DFT results

compound; case; method; remark; result
hydroxylated (101) surface of α-cristobalite SiO2, 4.9 OH nm⁻², all single silanols; "reaction O-BCl2* + H → O-BCl* + HCl (ligand's removal by a hydrogen atom; following O-H* + BCl3 → O-BCl2* + HCl; the grafted B is bonded to one O of the surface), 1.63 nm² slab cell"; transition-state theory on HSE06-D3(BJ)//r²SCAN+rVV10; not checked against measurements; "log10 of the gas-surface reaction rate in s⁻¹ per free site at a reactant gas pressure of 1 Torr and 100 °C -7.6; log10 of the gas-surface reaction rate in s⁻¹ per free site at a reactant gas pressure of 1 Torr and 200 °C -4.9; log10 of the gas-surface reaction rate in s⁻¹ per free site at a reactant gas pressure of 1 Torr and 300 °C -3.1; log10 of the gas-surface reaction rate in s⁻¹ per free site at a reactant gas pressure of 1 Torr and 400 °C -1.8"
H-terminated Ge(100)-(2×1) (one H per dimer atom); etch step (*Ge)2(*GeH)GeH + HCl(g) → (*Ge)2(*GeH)GeCl + H2(g) (HCl replacing H), periodic slab with a lateral area of 1.28 nm²; transition-state theory on HSE06-D3(BJ)//r²SCAN+rVV10 with a ωB97M-V cluster correction; r2SCAN+rVV10 missed its lab check on barriers; "log₁₀[r(1 Torr, 25 °C)/s⁻¹] for reaction from the gas phase (r per free site) -14.9; log₁₀[r(1 Torr, 250 °C)/s⁻¹] for reaction from the gas phase (r per free site) -6.8; log₁₀[r(1 Torr, 600 °C)/s⁻¹] for reaction from the gas phase (r per free site) -2.4; log base 10 of the per-second reaction rate constant of the adsorbed species at 25 °C -8.9; log base 10 of the per-second reaction rate constant of the adsorbed species at 250 °C 0.4"
H/Si(001)-(2×1) with unrebonded SB-type steps; reaction SiHCl(g) + H* → SiH2Cl* (insertion in a surface bond) at a surface Si atom at a step's edge, 4.73 nm² slab cell; transition-state theory on RPBE//r²SCAN+rVV10; not checked against measurements; "log10 of the gas-surface reaction rate in s⁻¹ per free site at a reactant gas pressure of 1 Torr and 400 °C -0.2; log10 of the gas-surface reaction rate in s⁻¹ per free site at a reactant gas pressure of 1 Torr and 600 °C 0.2; log10 of the gas-surface reaction rate in s⁻¹ per free site at a reactant gas pressure of 1 Torr and 800 °C 0.5; log10 of the gas-surface reaction rate in s⁻¹ per free site at a reactant gas pressure of 1 Torr and 1000 °C 0.7"
H-terminated Si(001)-(2×1) apart from the reaction site, with one subsurface Ge atom directly below the reaction site; reaction SiH2Cl2(g) → SiH2Cl* + Cl* (dissociative adsorption) at the two atoms of one dimer (bare Si and bare Si), 2.36 nm² slab cell; transition-state theory on rev-vdW-DF2//r²SCAN+rVV10; r2SCAN+rVV10 missed its lab check on barriers; "log10 of the gas-surface reaction rate in s⁻¹ per free site at a reactant gas pressure of 1 Torr and 400 °C 2.8; log10 of the gas-surface reaction rate in s⁻¹ per free site at a reactant gas pressure of 1 Torr and 600 °C 2.5; log10 of the gas-surface reaction rate in s⁻¹ per free site at a reactant gas pressure of 1 Torr and 800 °C 2.4; log10 of the gas-surface reaction rate in s⁻¹ per free site at a reactant gas pressure of 1 Torr and 1000 °C 2.3; log10[k(400 °C)/s⁻¹], starting from the adsorbed state 11.2; log10[k(600 °C)/s⁻¹], starting from the adsorbed state 11.3"